DFT results

| Crystal | Space group | System | Functional | Remark | Result |
|---|---|---|---|---|---|
| atomic H on Me-amd/Rh(111) (2.5 Me-amd per nm²) | - | 1.57 nm² cell, Me-amd: N,N'-dimethylacetamidinate | RPBE//rev-vdW-DF2 | the same calculation in rev-vdW-DF2 missed its lab check on clean surfaces | formation energy (against H2(g)) -0.34 eV |
| amorphous In-Ga oxide (In:Ga = 1:1) | - | O atom (bonded to 2 In and 2 Ga; 3.87 Å from the defect) at interstitial H (charge +1; as a hydroxyl; nearest metals Ga at 2.4 Å, Ga at 2.4 Å, In at 2.8 Å, In at 2.9 Å and Ga at 3.0 Å) | HSE06 on r²SCAN geometries | such values missed their lab check; a learned potential made the glass; includes a lasting rearrangement of the glass | quadrupole coupling C_Q of ¹⁷O -2.04 MHz |
| amorphous indium gallium oxide with an atomic In:Ga ratio of 1:2 | - | O atom (bonded to 2 In and 2 Ga; to 1 In and 2 Ga without the defect; 2.43 Å from the defect) at an O vacancy holding one H (charge +1; as H on metal; the missing O was bonded to 3 Ga; nearest metals Ga at 1.7 Å, Ga at 1.9 Å, Ga at 2.2 Å, In at 3.2 Å and Ga at 3.7 Å) | LAK on r²SCAN geometries | such values missed their lab check; a learned potential made the glass; includes a lasting rearrangement of the glass | quadrupole coupling C_Q of ¹⁷O -2.46 MHz |
| zinc-blende GaAs | F-43m | Ga on As's site next to a vacancy of As, in its lowest form at each charge | r²SCAN | - | lowest principal value of the elastic dipole (positive if it expands the crystal) (charge +1, Fermi level at the valence band top) 6.2 eV; middle principal value of the elastic dipole (positive if it expands the crystal) (charge +1, Fermi level at the valence band top) 11.4 eV; highest principal value of the elastic dipole (positive if it expands the crystal) (charge +1, Fermi level at the valence band top) 12.2 eV |
| Se-substitutional Si in freestanding ML GaSe | - | - | dielectric-dependent range-separated hybrid r²SCAN | such values missed their lab check | transition level above valence band (-1/-2) 3.43 eV; transition level below conduction band (-1/-2) 0.31 eV; transition level relative to the vacuum level (-1/-2) -3.36 eV |
| amorphous In-Zn oxide (In:Zn = 1:3) | - | In atom (bonded to 5 O; 3.85 Å from the defect) at an O vacancy holding one H (charge -1; as H on metal; the missing O was bonded to 3 In and 1 Zn; nearest metals In at 1.6 Å, In at 2.0 Å, Zn at 2.3 Å, In at 2.7 Å and In at 3.6 Å) | r²SCAN | not checked against measurements; a learned potential made the glass; it may ionize in a larger cell; metals trap two of the electrons, and in HSE06 such forms are almost never as stable as charge +1; without the cell's charged background, about 0.2 eV higher per unit of positive charge; with the core hole its sign may differ | initial-state In 1s binding-energy shift (relative to its element's mean in the defect-free film) -0.21 eV; initial-state In 1s binding-energy shift (relative to the same atom without the defect) -0.08 eV |
| RuSi | #221 | dissolved W, chemical potentials bounded by the elemental phases or spontaneous vacancy formation, competing compounds not considered | RPBE on r²SCAN geometries | not checked against measurements | equilibrium activation energy of diffusion as an interstitial, from its most stable site (Ru-rich) 8.24 eV; equilibrium activation energy of diffusion as an interstitial, from its most stable site (Si-rich) 8.71 eV |
| reaction of aqueous HF2⁻ with Si(SiH3)3-Br (a cluster model of Si after halogen etching) that breaks the Si-Br bond | - | no added explicit water, 1 mol L⁻¹ etchant, associative reaction path | r²SCAN-D4/SMD//B3LYP-D4 | this method missed its lab check; no saddle was found, so a constrained structure stands in for it; with so few waters the separated reactants lie too high, so the etchant seems too reactive | Gibbs energy of the first transition state relative to the separated reactants (Si-F forms and H transfer, 25 °C) 21.4 kJ/mol; Gibbs energy of the second transition state relative to the separated reactants (Si-Br breaks, 25 °C) -22.7 kJ/mol |
| ZnInGaO4 | #160 | Na-for-In substitution (NaIn), ordered host, defect in charge state 0 | HSE | - | on-site force constant of Na (softest direction) 3.0 eV/Å²; on-site force constant of Na (intermediate direction) 7.9 eV/Å²; on-site force constant of Na (stiffest direction) 8.6 eV/Å² |
| decomposition of Rh(CH2CHCH2)(CO)2* to Rh(CO)2* + CH2CHCH2* on the (110) face of RhAl terminated by both aluminum and rhodium and carrying 15.8 Al adatoms per square nanometer | - | 1.01 nm² surface supercell | RPBE//rev-vdW-DF2 | the surface itself rearranges; DFT didn't follow the whole path; the saddle is mainly another motion than the bond's breaking | activation barrier from the adsorbed reactant 0.11 eV; energy of the transition state relative to the gas-phase reactant -0.36 eV |
| (0001) face of hexagonal-phase La2O3 after hydroxylation, with OH at an areal density of 10.0 nm⁻² | - | N atom (in C9H24HfN3; bonded to 2 C and Hf; accepting an H bond from O; one of 3 alike) of the adsorbed product of the step O-H* + Hf(NEtMe)4 → O-Hf(NEtMe)3* + HNEtMe, 0.83 nm⁻² coverage | PBEsol ΔSCF on r²SCAN+rVV10 geometries | not checked against measurements; one of several forms of this termination; the surface is metastable, as it has a lower form; the product may have lower forms; a little less sure, as it converged slowly | core-level N 1s binding-energy shift (relative to N bonded to 2 C and Hf in gaseous Hf(NEtMe)4) -1.56 eV |
| H interstitial in amorphous Ga-Zn-O (Ga:Zn = 1:1) | - | Δμ = 0 relative to ½H2, EF = CBM, sample 2 with 162 atoms | HSE | a learned potential made the glass; the activation energy is too high, to judge by measurements | lowest formation energy plus long-range migration barrier (charge +1) 0.82 eV |
| the transition state for diffusion of B into the Si-terminated ZrSi2(021) surface | - | axes c < a < b, 1.6 B atoms/nm², between its most stable site up to 2.58 Å deep and that 2.58 to 5.16 Å deep | rev-vdW-DF2 | the saddle leads to a state with a displaced host atom | largest displacement of a host atom 1.11 Å; strain energy of the host lattice 1.81 eV |
| polar orthorhombic (Pca21) ZrO2 with Y on 9.38% of the cation sites and V on 9.38% of the cation sites | - | stress-free, one quasi-random Zr26Y3V3O64 cell, lowest unconstrained path found for polarization reversal in 32 formula units | HSE06 on r²SCAN+rVV10 geometries | the polar phase is strongly distorted | calculated band gap (at the transition state) 3.6 eV |
| (110) face of GaP, otherwise bare | - | reaction SiH3* → SiH2* + H* (decomposition of an adsorbed fragment; the group's H moves to a surface Ga atom that is two bonds from its site, and its Si atom bonds to a surface P atom that is three or more bonds from its site) at two bonded surface atoms (Ga-SiH3 and P-H), 1.25 nm² surface cell | r²SCAN+rVV10 | charges from the smooth valence density | Bader charge of the reacting Ga atom at the transition state 0.87 e; Bader charge of the reacting P atom at the transition state -0.82 e; Bader charge of the reacting Si atom at the transition state 1.57 e; Bader charge of the reacting H atom at the transition state -0.46 e |
| interstitial O near the interface of amorphous ZrO2 on amorphous Al2O3 | - | 2.7 Å into the amorphous Al2O3 from interface 1, bonded to 1 Al + 1 O at charge +2, bonded to 2 Al + 1 Zr at charge -2 | HSE | one site in one model; a metastable level; this method missed its lab check | vertical level above valence band of amorphous ZrO2 (charge +1 to 0) 3.01 eV; relaxation energy after the vertical transition (charge +1 to 0) 1.87 eV; vertical level above valence band of amorphous ZrO2 (charge 0 to +1) -0.06 eV; relaxation energy after the vertical transition (charge 0 to +1) 1.20 eV; mass-weighted displacement ΔQ between the charge states (+1/0) 3.3 amu^½ Å |
| CH3CH2OH(ads) → CH2CH2OH(ads) + H(ads) on acetylacetonate-covered Ru(0001) (2.5 ligands/nm²) | - | 1.59 nm² cell, acac: acetylacetonate | RPBE//rev-vdW-DF2 | any barrier to entering the layer is left out | energy of the transition state relative to the gas-phase reactant 1.27 eV |
| polar orthorhombic (Pca21) Hf0.5Zr0.5O2 with Ga on 12.5% of the cation sites and compensating vacancies on 3.12% of the O sites | - | clamped to the polar phase's (111) plane at 0% biaxial strain, in its own lowest orientation, one quasi-random Hf14Zr14Ga4O62 cell | DFT-LDA | not checked against measurements | shortest edge of the pseudocubic cell 4.971 Å; middle edge of the pseudocubic cell 5.026 Å; longest edge of the pseudocubic cell 5.189 Å |
| 2H-WS2 | P63/mmc | Mo on W's site next to interstitial H, 2H polytype, at the measured lattice, charge 0, Cs symmetry, local vibrational mode: the 2nd highest of 4, a bend or wag of H across its bond to S | r²SCAN | - | isotope shift of the harmonic wavenumber (D in place of the defect's H) -186.9 cm-1; harmonic H/D wavenumber ratio (D in place of the defect's H) 1.379; isotope shift of the harmonic wavenumber (³⁴S in place of ³²S at an S 1.40 Å from the defect's H) -0.7 cm-1 |
| non-crystalline TiO2 | - | reaction Ti-O + HBr → Ti-Br + H-O of one molecule with one Ti-O bond, product state at one 1.92 Å bond chosen for a low-energy transition state, attacked Ti bonded to 5 O, leaving O bonded to 3 Ti at 101° and 131° to that bond | r²SCAN+rVV10 | a learned potential made the glass; other bonds change too; the molecule falls apart with no barrier; the attacked bond doesn't fully break | Bader charge of the attacked Ti 2.24 e; Bader charge of the leaving O -1.32 e; Bader charge of the molecule's Br -0.59 e; Bader charge of the transferred H 0.62 e |
| amorphous indium gallium oxide with an atomic In:Ga ratio of 3:1 | - | In atom (bonded to 6 O at 2.03 to 2.33 Å), quenched sample no. 8, free of defects | r²SCAN with semicore states | such values missed their lab check, which had only other elements; a learned potential made the glass | quadrupole coupling C_Q of ¹¹⁵In 199 MHz |
| breaking of the Si-O bond of Si(NH2)2(OH)-OSiH3 by HF together with H3PO4 in water (silicon oxynitride cluster model) | - | reactants plus 3 explicit H2O, preformed etchant complex conc. 1 M, associative mechanism, alt. to lowest path found | ωB97M-V/C-PCM//B3LYP-D4 | this method missed its lab check | Gibbs energy barrier at 25 °C (largest rise from the reactants or any minimum reached first) 69.4 kJ/mol |
| Ni3Si | #221 | Al hopping between interstitial positions | PBEsol on r²SCAN geometries | not checked against measurements; a lower, disordered structure isn't counted | migration barrier (within the (100) plane) 1.07 eV; migration barrier (in all three dimensions) 1.25 eV; solution energy at the highest saddle (against bulk Al) 4.11 eV |
| grain boundary diffusion of H along the Σ3(111)[1-10] symmetric tilt boundary of fcc Ir | - | - | r²SCAN | this method missed its lab check | energy of the substitutional H above the most stable state of H there 0.45 eV; energy of the interstitial H above the most stable state of H there 0.00 eV |